First-principles data

Compound	Symmetry	Case	Theory	Remark	CBM depth below vacuum [eV]	measured
H2CdO2	-	nanosheet	PBE0@PBE	-	1.49	-
anatase HfO2	I41/amd	(001) surface, 7.8 Å film	DFT-PBEsol	-	2.14	HfO2 (phase not stated): electron affinity = 2.7 eV
HfGeO4(100) surface	Cmmm, orthorhombic	slab thickness = 9.8 Å	optB88-vdW	-	7.21	-
MgV2O6(110) surface	C2/m, monoclinic	slab thickness = 9.8 Å	LDA+U	-	4.93	-
Li3AgCl3Br(100) surface	I4mm, tetragonal	slab thickness = 12.9 Å	revPBE	-	2.97	-
Janus PtSSe	P3m1, trigonal	nanosheet, 1 ML	PBE+D3(BJ)	doubtful	4.07	-
Li4NH	I41/a	(110) surface, 6.8 Å film	LAK	-	1.57	-
4H-GaSe	-	nanosheet, N = 2 layers	PBE+D3	-	3.85	GaSe (phase not stated): electron affinity = 3.35 eV
In4GaP3As2	R3m	(11-20) surface, 4.2 Å film	LAK	-	3.53	-
CdZnSeTe(11-20) surface	R3m, rhombohedral	slab thickness = 6.4 Å	optB88-vdW	-	4.08	-
C	-	O substituting for C in a sheet, 1 in 32	PBE+rVV10L	-	3.51	-
cubic AlP(110) surface	-	slab thickness = 17.4 Å	PBE0@PBE	-	4.08	-
InSc2N3	P3m1	(11-20) surface, 3.4 Å film	DFT-PBE	-	2.01	-
HfZrO4	Cmmm	(100) surface, 6.8 Å film	DFT-PBEsol	-	3.39	-
Ga3P2As	Imm2	(010) surface, 11.7 Å film	PBE+SOC	-	4.21	-
SnSi3(110) surface	C2/m, monoclinic	slab thickness 11.6 Å, H-passivated	PBE0@PBE	-	3.09	-